{"formula": "TiTa3Mo4", "sg": "P4/mmm", "case": "Nb substituting for Ta (site 2 of 3), 1 in 12", "xc": "r2SCAN", "electronic density of states near the Fermi level (within about 0.4 eV) [states/eV per atom]": 0.982}
{"formula": "WPt9In2", "sg": "P4/mmm", "case": "neutral missing Pt atom (site 2 of 4), 24-atom cell", "xc": "TASK", "electronic density of states near the Fermi level (within about 0.4 eV) [states/eV per atom]": 0.439}
{"formula": "Sr2CaPd4Sb3", "sg": "P-4m2", "xc": "OFR2", "electronic density of states near the Fermi level (within about 0.4 eV) [states/eV per atom]": 0.453}
{"formula": "Hf12Ir3Pt", "sg": "Fm-3", "xc": "r²SCAN-L", "electronic density of states near the Fermi level (within about 0.4 eV) [states/eV per atom]": 1.092}
{"formula": "WCo2Al", "sg": "P4/mmm", "xc": "mBEEF", "electronic density of states near the Fermi level (within about 0.4 eV) [states/eV per atom]": 0.446}
{"formula": "Ga2SnBi2", "sg": "I4/mmm", "xc": "HSE06", "electronic density of states near the Fermi level (within about 0.4 eV) [states/eV per atom]": 0.480}
{"formula": "Hf4Co7Ge6", "sg": "Im-3m", "case": "Pb-on-Ge substitution, 1 in 12", "xc": "HSE06", "electronic density of states near the Fermi level (within about 0.4 eV) [states/eV per atom]": 0.391}
{"formula": "Co3Cu4", "sg": "R-3m", "case": "Ni-on-Cu substitution (next to 6 Co and 6 Cu), 25% Ni", "xc": "LDA", "electronic density of states near the Fermi level (within about 0.4 eV) [states/eV per atom]": 1.048, "spin polarization P close to the Fermi level [%]": -58.59, "cell spin magnetic moment [μB]": 5.136, "largest atomic spin magnetic moment [μB]": 1.546}
{"formula": "NbAu2", "sg": "P6/mmm", "case": "Y substituting for Nb, 1 in 9", "xc": "vdW-DF-cx", "electronic density of states near the Fermi level (within about 0.4 eV) [states/eV per atom]": 0.349}
{"formula": "Ti3B2", "sg": "P4/mbm", "xc": "PBEsol", "electronic density of states near the Fermi level (within about 0.4 eV) [states/eV per atom]": 0.946}
{"formula": "HfRhPtZn", "sg": "I-4m2", "case": "neutral Pt-on-Zn antisite, 32-atom cell", "xc": "r2SCAN", "electronic density of states near the Fermi level (within about 0.4 eV) [states/eV per atom]": 0.292}
{"formula": "Cu5Zn6", "sg": "Immm", "case": "neutral Zn-on-Cu antisite (site 2 of 3), 33-atom cell", "xc": "vdW-DF3-opt1", "electronic density of states near the Fermi level (within about 0.4 eV) [states/eV per atom]": 0.267}